First-principles data

amorphous SiO₂ surface bearing 4.1 OH groups per nm², reaction O-H* + Mn(iPr-amd)2 → O-Mn(iPr-amd)* + HiPr-amd (Mn(iPr-amd)2 = bis(N,N'-diisopropylacetamidinato)manganese), 1.45 nm² cell / r2SCAN+rVV10 (remark: one patch of a glass that a learned potential made; the slab has a lower form) / length of the new Mn-O bond in the product 1.87 Å